DFT results

1. Na7SbO6 (R3): HSE06 calculated band gap 3.55 eV
2. Ta4NbVN6 (P-6): PBEsol volume 10.9 Å³ per atom
3. Cu2CoSiS4 (I-42m): HSE06 (remark: not the ground state) largest spin moment on one atom 2.583 μB
4. Ca2Bi2O7 (C2/m): PET-OMat-S (machine-learned potential) bulk modulus 67 GPa
5. TiAlH6 (R-3), on the lattice of CrAlH6: LDA net magnetic moment 0.11 μB per atom
6. NbMo2 (Cmcm), at 6 GPa: SevenNet-l3i5 (machine-learned potential) (remark: without LO-TO splitting) highest zone-center phonon frequency 226 cm⁻¹
7. Mg3Hg2ZnS6 (P3m1): optB88-vdW (remark: doubtful: it includes the strain energy of another functional's geometry) formation energy -1.03 eV per atom
8. ZnCd2S3 (P-3m1): r2SCAN+D3(BJ)-ATM (remark: doubtful) mean electronic relative permittivity 8.068, long-wavelength refractive index (mean over directions) 2.840
9. Ta2SiC (R-3m): vdW-DF (remark: doubtful: it includes the strain energy of another functional's geometry) formation energy -0.33 eV per atom
10. Ga6Se5S (P3m1), at 1.5 GPa: rVV10 calculated band gap 0.39 eV
11. TiPtCu4 (F-43m): r2SCAN+rVV10 density of states within about 0.2 eV of the Fermi level 0.363 states/eV per atom
12. Ge3Si6C (Cm), +3% uniaxial strain along [001], other dimensions held: MACE-MPA-0 (machine-learned potential) lowest optical phonon at the zone centre (negative if imaginary) 97.23 cm⁻¹
13. Sc2Br4ICl (Cm): LDA volume 28.8 Å³ per atom
14. BaHfBi2 (R-3m): r2SCAN lattice constant a 4.457 Å, lattice constant c 23.90 Å, density 8.892 g/cm³, mean distance to the nearest neighbour 3.151 Å, shortest distance from Ba to its first shell of neighbours 3.503 Å, longest distance from Ba to its first shell of neighbours 3.503 Å
15. ordered Sc0.4In0.4Ga0.2N (R-3m): TASK (remark: doubtful) hole mass (harmonic mean over directions) 0.672 m_e
16. La4Rh4PbSi3 (I4mm): HSE06 (remark: without LO-TO splitting) highest zone-center phonon frequency 347 cm⁻¹
17. NaCu2PSe4 (I-42m): r2SCAN+D4+SOC calculated smallest direct gap 1.335 eV
18. zincblende zinc(II) sulfide (F-43m), +0.8% biaxial strain in the (110) plane: PET-MAD-S 1.6 (machine-learned potential) energy relative to the unstrained cell 1.090 meV/atom, mean in-plane stress, positive in tension 1.120 GPa
19. CuAg (P-6m2): WC density of states within about 0.2 eV of the Fermi level 0.313 states/eV per atom, mean Fermi velocity 11.02 10⁵ m/s
20. Rb4BeAs2 (R-3m): DD-PBE0+SOC calculated smallest direct gap 1.975 eV
21. Bi4O2S2TeSe (Cm): r2SCAN+D3(BJ) formation energy -0.70 eV per atom
22. Ba2AlTaO6 (Fm-3m): PBEsol mean electron effective mass 0.84 electron masses
23. Zr2Te3SeCl4 (Cm), +1.5% shear strain between [100] and [010]: PBEsol (remark: doubtful: it relaxed to a cell whose proportions differ from the given one's by over 8%) lowest optical phonon at the zone centre (negative if imaginary) 57.60 cm⁻¹
24. SrRu2O6 (P-31m), -4.5% biaxial strain in the (0001) plane, other dimensions held: LDA lowest optical phonon at the zone centre (negative if imaginary) -54.34 cm⁻¹
25. LaRhNiGa2 (I-4m2): PET-OMat-S (machine-learned potential) formation energy -0.65 eV per atom
26. RbCu2VS4 (Ama2): HSE06 (remark: without LO-TO splitting) highest zone-center phonon frequency 495 cm⁻¹
27. ordered Zn0.2Cd0.8S0.2Se0.8 (Imm2), +1.5% shear strain between [100] and [010]: HSE06 calculated smallest direct gap 1.615 eV, energy relative to the unstrained cell 0.216 meV/atom, shear stress 0.171 GPa
28. Hg2Ag3 (C2/m): vdW-DF-cx formation energy -0.21 eV per atom
29. SrCu5 (F-43m): PBEsol+D3(BJ) density of states within about 0.4 eV of the Fermi level 0.474 states/eV per atom
30. stannite copper cadmium tin sulphide, +2.4% uniaxial strain along [001]: r2SCAN mean transverse strain -0.912 %
31. 2H-SiC (P63mc), +2.4% biaxial strain in the (11-20) plane, other dimensions held: LDA mean electronic relative permittivity 7.210, long-wavelength refractive index (mean over directions) 2.685 [measured: unstrained SiC (2H, P63mc): electronic permittivity = 6.84 (along c), refractive index = 2.6686 (at 500 nm)]
32. beta-NiMn, +1.5% uniaxial strain along [001]: rMS-RPBEl density of states within about 0.2 eV of the Fermi level 0.563 states/eV per atom, mean Fermi velocity 4.060 10⁵ m/s, spin polarisation near the Fermi level -38.29 %, largest spin moment on one atom 3.763 μB, energy relative to the unstrained cell -0.415 meV/atom, uniaxial stress, positive in tension -1.655 GPa